Simulation summary

## clean (0001)-oriented ruthenium surface, one impact of a neutral 35 eV Ar atom, incident along the normal, aimed at a point 0.1 Å from the highest Ru atom, on a line that passes 0.10 Å from Ru at the top and 1.48 Å from Ru 2.0 Å below the top, slab at 0 K
r2SCAN molecular dynamics results
remark: not checked against measurements; not converged with the k-mesh; one trajectory, not a mean
number of slab bonds broken and not re-formed between the remaining atoms after relaxation: 7
post-relaxation number of new bonds between the remaining slab atoms: 3

## hydroxylated (101) face of α-cristobalite SiO$_2$ with 4.9 OH nm⁻² present as single silanols, band of the O-C stretch of CH2 bonded to C and O (mixed with the C-C stretch of CH3 bonded to C; one mode per cell) at the reacting site after the step O-H* + SiMe3(OEt) → O-SiMe2(OEt)* + CH4, 1.6 nm² cell
r2SCAN+rVV10 results
remark: not checked against measurements; the product may have lower forms
infrared intensity per cell for polarization perpendicular to the surface: 59 km/mol

## silicon (100) surface in the 2×1 reconstruction with one fluorine atom at each end of every dimer, etch step (*Si)2(*SiF)SiF + H2O(g) → (*Si)2SiF(OH) + *SiHF (H2O breaking the Si-Si dimer bond), 1.18 nm² cell
rev-vdW-DF2//r2SCAN+rVV10 results
remark: r2SCAN+rVV10 missed its lab check on barriers
E(TS) − E(adsorbed reactants): 1.15 eV

## rearranged form of bare monoclinic HfO2(001), then modified (O replaced by 2 F: 8.5 per nm²), recoil ejection of HfF from the surface, kick along the outward normal to the group HfF as a whole, which has 1 Hf-O and 5 Hf-F bonds to the surface and whose Hf lies 1.57 Å below the highest atom, 1.06 nm² cell at 0 K, one trajectory after a recoil of 6.349 eV
r2SCAN molecular dynamics results
remark: may be off, as the trajectory didn't conserve energy well
potential energy gain after 310.56 fs: 4.52 eV
potential energy gain after 391.56 fs: 4.42 eV

## NTi (space group Fm$\bar{3}$m), P bound to the N vacancy, P next to 6 Ti, including the vacancy's formation, P taken from PH3 with release of H2, removed N referred to the pure element
r2SCAN results
remark: not checked against measurements
solution energy without ZPE correction: 4.49 eV
heat of solution with zero-point correction: 4.34 eV

## monoclinic ZrO2 (space group P21/c), Cl on O's site next to Nb on Zr's site, charge +1, spin 1/2, on the O site with 3 Zr at a mean 2.09 Å, about C1 symmetry, nucleus: Cl with 1 Nb at 2.37 Å, 2 Zr at 2.45 to 2.62 Å and 3 O at 2.63 to 2.70 Å, part of the defect, 2.37 Å from the atom with the most spin
r2SCAN on HSE06 geometries results
Voronoi atomic spin population ρ: 0.025 electrons

## wz-AlN:In,Gd with 4.17% In and 4.17% Gd as percentages of all cation sites, stress-free, one quasi-random Al44In2Gd2N48 cell, uniform polarization reversal through the layered hexagonal structure
r2SCAN results
remark: not checked against measurements
ferroelectric switching barrier: 258.3 meV per formula unit
energy difference between the reversed and initial states at fixed dopant positions: 2.0 meV per formula unit
ferroelectric polarization P$_s$ along c, half of the total reversal 2P_s: 129.7 μC/cm²

## SiHCl$_2$* → SiHCl* + Cl* on the Si-terminated tetragonal MoSi$_2$(112) surface
harmonic transition-state theory on r2SCAN+rVV10//rev-vdW-DF2 results
remark: the same calculation in rev-vdW-DF2 missed its lab check on barriers; no saddle, as the path falls straight to the products
log10 of the rate constant of the forward reaction in s⁻¹ at 200 °C: 9.2
log10 of the rate constant of the forward reaction in s⁻¹ at 300 °C: 9.7
log10 of the rate constant of the forward reaction in s⁻¹ at 400 °C: 10.0
common logarithm of the rate constant of the back reaction in s⁻¹ per site, at 300 °C and unit coverages: 5.8

## gaseous TeI2, name: tellurium diiodide
binary-encounter-Bethe (BEB) theory on G0W0 levels//ωB97X-D3(BJ) results
remark: not checked against measurements
electron energy at which the ionization cross section peaks: 50 eV

## a-InGaZnO$_4$ model prepared by cooling at 270 K/ps, O atom (bonded to 2 In and 1 Ga; 2.49 Å from the defect) at an O vacancy (charge +2; the missing O was bonded to 1 In and 2 Ga; nearest metals Ga at 2.0 Å, In at 2.1 Å, In at 2.8 Å, Ga at 3.0 Å and Ga at 3.1 Å)
LAK on r2SCAN geometries results
remark: such values missed their lab check; a learned potential made the glass
¹⁷O quadrupole coupling constant (C_Q): 5.31 MHz

## amorphous phase of Nb$_2$O$_5$, reaction Nb-O + HF → Nb-F + H-O of one molecule with one Nb-O bond, at one 1.9 Å bond picked as typical, with the attacked Nb bonded to 6 O, and the leaving O to 3 Nb at angles of 106° and 131° to the bond
r2SCAN+rVV10 results
remark: a learned potential made the glass; other bonds change too
ZPE(pre-reaction complex) − ZPE(free molecule) − ZPE(empty glass): 0.06 eV

## CH$_3$CH$_2$OH* decomposition to CH$_3$CHOH* and H* on the (110) face of molybdenum carrying 2.3 acetylacetonate groups per square nanometer, 1.75 nm² cell, acac: acetylacetonate
RPBE//rev-vdW-DF2 results
remark: not checked against measurements; the layer has a lower arrangement that the search missed
energy of reaction with all species adsorbed separately: 0.48 eV

## hydroxylated (0001) surface of wurtzite ZnO with 5.6 bridging OH groups per nm², C atom (in C5H14NOSn; bonded to 3 H and C; one of 2 alike) of the adsorbed product of the step O-Sn(iPr)(NMe2)2* + H2O → O-Sn(iPr)(NMe2)(OH)* + HNMe2 (earlier: Sn(iPr)(NMe2)3 binds at O-H and loses NMe2 as HNMe2), coverage 0.92 per nm²
HSE06 ΔSCF on r2SCAN+rVV10 geometries results
remark: its lab check passed, but had no case like this; the slab has an unscreened polarization field; the slab's own field lowers the top's lines by roughly 0.2 eV against the substrate's; the product may have lower forms
binding energy E$_b$ of the carbon 1s level with respect to the vacuum level of the surface without adsorbates (calibrated to one measured line): 288.22 eV

## solid C2H9B3Cl2N4 (SMILES CN(C)B1NB(Cl)NB(Cl)N1), molecular crystal, space group P-1, 4 formula units per primitive cell
rev-vdW-DF2 results
average length of the B–Cl bonds: 1.802 Å
average length of the B–N bonds: 1.431 Å
min. intermol. Cl-H dist.: 2.43 Å
shortest B···B contact between neighboring molecules: 3.35 Å
shortest C···C contact between neighboring molecules: 3.23 Å

## MgSe$_4$Zn$_3$ (space group P$\bar{4}$3m), substitutional bromine on the selenium site, an ordered alloy, with the pure elements as reservoirs
HSE06 results
remark: not checked against measurements
formation energy with the Fermi level at midgap: 0.07 eV
defect charge state q (E$_F$ at midgap): 1 e
formation energy at the VBM for charge state +1: -1.25 eV

## CH$_3$N(CH$_3$)CH$_2$C(CH$_3$)O on the Al-terminated (100) surface of NiAl
r2SCAN+rVV10//rev-vdW-DF2 results
remark: the same calculation in rev-vdW-DF2 missed its lab check
binding energy to the surface (negative if bound): -3.63 eV
ΔE$_f$ [CH$_4$(g)/H$_2$O(g)/NH$_3$(g)/H$_2$(g) reference]: 2.48 eV

## reaction Ta((CH3)3CN)(N(CH3)2)N* → Ta((CH3)3CN)N* + N(CH3)2* on N-terminated ε-TaN(10-11)
r2SCAN+rVV10//rev-vdW-DF2 results
remark: the same calculation in rev-vdW-DF2 missed its lab check
activation energy (E$_a$) relative to the adsorbed reactant state: 1.06 eV

## adsorbed antimony cluster of 2 atoms on clean MgO(100), lowest form found, unreacted with the surface
r2SCAN+rVV10 results
remark: this method missed its lab check; the flat form isn't level
E$_b$ = [n E$_{adatom}$/slab − E$_{cluster}$/slab − (n − 1) E$_{slab}$]/n: 1.10 eV
adatom detachment energy (one atom, final state an isolated adatom): 2.19 eV
E$_b$ = (E$_{slab}$ + n E$_{atom}$ − E$_{cluster}$/slab)/n: 1.77 eV

## aqueous HF/H$_3$O⁺ cleavage of the Ge–Ge bond in Ge(OH)$_3$–GeH$_3$, a cluster model for germanium, 3 further explicit waters, etchant at 1 mol/L, its parts already together, associative path
r2SCAN-D4/SMD//B3LYP-D4 results
remark: this method missed its lab check; the change with temperature is unreliable; ωB97M-V's barriers for Ge and SiGe are far above those from measured etch rates
log₁₀(k$_{TST}$/s⁻¹) per bond (80 °C, [preassociated etchant] = 1 M): -14.1

## polar orthorhombic (Pca21) HfO2 with Lu on 6.25% of the cation sites and compensating vacancies on 1.56% of the O sites, (111) film at 0% biaxial strain, one quasi-random Hf30Lu2O63 cell
r2SCAN+rVV10 results
remark: not checked against measurements
cell length a: 5.234 Å
lattice parameter b: 5.029 Å
lattice constant c: 5.074 Å

## A-type La$_2$O$_3$, fluorine–aluminum defect pair (F$_\text{O}$–Al$_\text{La}$), charge +1, on the O site with 6 La at 2.73 Å
r2SCAN results
remark: such values missed their lab check
initial-state O 1s core-level binding-energy shift relative to the perfect crystal, averaged over 2 atoms 1.8 Å from the defect center: 0.20 eV
initial-state O 1s core-level shift ΔE$_B$ with respect to the perfect crystal for the atom at 3.2 Å from the defect centre: 0.19 eV
initial-state O 1s core-level shift ΔE$_B$ with respect to the perfect crystal for the atom at 3.3 Å from the defect centre: 0.30 eV
initial-state O 1s core-level shift ΔE$_B$ with respect to the perfect crystal for the atom at 3.4 Å from the defect centre: 0.14 eV
initial-state O 1s core-level shift ΔE$_B$ with respect to the perfect crystal for the atom at 3.5 Å from the defect centre: 0.09 eV
initial-state O 1s core-level binding-energy shift relative to the perfect crystal, averaged over 2 atoms 3.6 Å from the defect center: -0.22 eV

## adsorbed manganese cluster of 4 atoms on clean GaAs(110)
r2SCAN+rVV10 results
remark: this method missed its lab check; reactions weren't searched for, so a lower one may exist
energy difference E(surface bonds broken) − E(lowest intact form): -0.14 eV

## •N≡Si2Ga dangling bond with an added F, near the interface of Si$_3$N$_4$ on polar-face GaN, 1.3 Å into the amorphous Si3N4 from interface 1, the Ga face, (0001), of GaN against Si3N4
HSE06 results
remark: one site in one model; the passivant doesn't stay bonded at the defect; the defect moves or rebonds away from this site; this method missed its lab check
Fermi contact coupling of 14N at the atom carrying the most spin, charge state -1: 18.4 MHz

## the aqueous cleavage of the Si-O bond of SiF3-OSiH3 (a cluster model of SiO2) by acetic acid, 3 further explicit waters, etchant at 1 mol/L, associative path
ωB97M-V/SMD//B3LYP-D4 results
remark: this method missed its lab check
Gibbs free energy barrier at 25 °C (largest rise from the reactants or any preceding minimum): 50.1 kJ/mol
log10(k$_{Eyring}$/s⁻¹) per bond at 25 °C with 1 mol/L etchant: 4.0
per-bond log_10(k$_{TST}$/L mol⁻¹ s⁻¹) at 25 °C in the dilute limit: 4.0

## the gas-phase protolysis WO(CH3O)F3 + CH3OH → WO(CH3O)2F2 + HF
r2SCAN-D4//ωB97X-D3(BJ) results
remark: the same calculation in ωB97M-V missed its lab check on transition metals' reaction enthalpies
298 K reaction enthalpy: 13.8 kJ/mol

## 3C-SiC (F-43m) with Be on 3.12% of the Si sites (1.5×10²¹ cm⁻³), periodic array of neutral dopants, at the undoped r2SCAN lattice, site symmetry 3m, no spin-orbit coupling
LAK on r2SCAN geometries results
remark: not checked against measurements; another form is close in energy, and other methods may prefer it
dopant-induced shift ΔE of the lowest-lying sublevel of the minority-spin valence-band edge: -0.531 eV
spectral weight of the lowest VBM-derived level (minority spin): 7 %
energy shift on doping of the second-lowest component of the split valence band maximum in the minority-spin channel: -0.184 eV
2nd-lowest E$_v$ sublevel spectral weight (minority spin): 23 %
doping-induced energy shift of the third-lowest VBM-derived level, minority spin: 0.176 eV
relative spectral weight of the third-lowest level of the split VB edge, minority spin: 59 %

## RhCl(CO)$_2$* → Rh(CO)$_2$* + Cl* on the Si-terminated MnP-type RhSi(011) surface (b < a < c setting) with 12.6 Si nm⁻² preadsorbed, 1.58 nm² cell
optB88-vdW//rev-vdW-DF2 results
remark: the same calculation in rev-vdW-DF2 missed its lab check on clean surfaces' barriers; the surface itself rearranges; an adsorbed state may be short-lived; it may split as it lands; the saddle has no imaginary mode on a rigid slab; the search may have missed a lower arrangement of the layer; the saddle is mainly another motion than the bond's breaking
activation energy (E$_a$) relative to the adsorbed reactant state: 0.06 eV

## Ge3≡Ge• dangling bond near the GeO$_2$/Ge(001) interface, 0.9 Å into the Ge from interface 1, total charge +1, reaction: Ge-H → bare Ge + H in a nearby bond
HISS results
remark: one path at one site in one model; a carrier stays in the bands, so the reacting atoms have another charge; not checked against measurements
forward barrier height: 2.31 eV
activation energy for the reverse reaction, E$_a$,r: 0.79 eV
energy difference between final and initial states, E$_f$ − E$_i$: 1.52 eV

## SiH$_3$Cl* dissociation to SiH$_2$Cl* and H* on CH$_3$CH(CH$_3$)O-precovered (4.4 nm⁻²), Si-terminated C54-TiSi$_2$(111), 1.36 nm² cell
rev-vdW-DF2 results
remark: not checked against measurements; the surface itself rearranges; the layer rearranges into a lower form than its reference; an adsorbed state may be short-lived; the layer rearranges into a higher form than its reference, and a lower one may exist; the layer has a lower arrangement that the search missed; the search may have missed a lower arrangement of the layer
energy of reaction with all species adsorbed separately: 0.18 eV

## diamond (C), substitutional scandium atom, charge 0, spin 1/2, about Cs symmetry, nucleus: C with 4 C at 1.52 to 1.55 Å, 2.25 Å from the atom with the most spin, mean of 2 alike
HSE06 results
isotropic ¹³C hyperfine coupling constant: 21.8 MHz
b(¹³C) (where A∥ = a + 2b): 2.87 MHz
Voronoi atomic spin population ρ: 0.022 electrons
net s-electron spin within the atom's projector augmented-wave sphere: 0.003 electrons
local p-channel spin population (PAW-sphere projection): 0.013 electrons

## elementary step SiH$_3$SiH* → SiH$_3$* + SiH* over (Ni,Si)-terminated NiSi(010) indexed with b < a < c
rev-vdW-DF2 results
remark: this method missed its lab check; the saddle has no imaginary mode on a rigid slab; the saddle is mainly another motion than the bond's breaking
activation energy (E$_a$) relative to the adsorbed reactant state: 0.48 eV

## polar Pca2₁ Hf$_{0.75}$Zr$_{0.25}$O$_2$ containing Ca on 6.25% of cation sites together with compensating O-site vacancies on 3.12% of O sites, stress-free, one quasi-random Hf23Zr7Ca2O62 cell, uniform polarization reversal with the polar and spacer layers swapping roles
r2SCAN+rVV10 results
transition-state cell volume normalized per cation site: 33.69 Å^3
computed electronic band gap (at the transition state): 4.1 eV